We ran LDA on orthorhombic AlIn3P2As2 (space group Amm2) and found that its computed lowest direct bandgap is 0.351 eV.
We ran HISS on trigonal AlIn5P6 (space group P3m1) and found that its computed lowest direct bandgap is 2.241 eV and its directional harmonic mean hole mass ⟨1/mh*⟩⁻¹ is 0.286 m₀.
We ran DD-PBE0 on Cd2ZnS2Te (space group I-4m2) and found that its computed lowest direct bandgap is 1.561 eV.
We ran SCAN0 on monoclinic CaMg2I6 (space group C2/m) and found that its computed lowest direct bandgap is 5.625 eV.
We ran LDA on Zn5SSe3Te (space group R3m) and found that its computed lowest direct bandgap is 0.357 eV.
We ran TASK on trigonal Zn2CdS2Te (space group P3m1) and found that its computed lowest direct bandgap is 1.617 eV.
When zincblende MgSe (+1.5% (001) biaxial strain) is calculated with vdW-DF, the computed lowest direct bandgap is 2.581 eV. In experiments on unstrained MgSe (zincblende, F-43m), the band gap is 4.0 eV.
When orthorhombic GaIn4As5 (space group Imm2) (-3% axial strain along [100] at fixed cross-section) is calculated with HSE12s, the computed lowest direct bandgap is 0.607 eV. As measured, Ga0.2In0.8As (alloy, F-43m) has a band gap of 0.51 eV (film, 300 K, direct, epitaxial single crystal on (100) GaAs, n = 1e17 to 1e18 cm-3, electroreflectance).